{"formula": "TaRh", "sg": "P4/nmm, no. 129", "case": "neutral O interstitial defect (O_i), 32 atoms per supercell", "xc": "r2SCAN", "mean density of states in a window of roughly ±0.4 eV centred on EF [states/eV per atom]": 0.767}
{"formula": "Mn3Ge", "sg": "Pm-3m", "case": "Pt substituting for Ge, 1 in 8", "xc": "r2SCAN", "mean density of states in a window of roughly ±0.4 eV centred on EF [states/eV per atom]": 0.774, "DOS spin polarization near EF [%]": -38.93, "net magnetic moment of the simulation cell (spin only) [Bohr magnetons]": 79.88, "maximum site-projected spin moment [Bohr magnetons]": 3.499}